Simulation summary

We ran HSE06 ΔSCF on r2SCAN+rVV10 geometries on an Al atom (in C4H10AlO; bonded to O and C, and to 3 O of the surface) of reacted AlMe2(OiPr) (split into C4H10AlO (on Al and O) and CH3 (on Al)) on bare α-Al2O3(0001) (coverage 0.73 per nm²) (remark: its lab check passed, but had no case like this; other products may be lower) and found that its binding energy offset of the aluminum 2p3/2 photoemission peak from the substrate's own peak is 1.38 eV.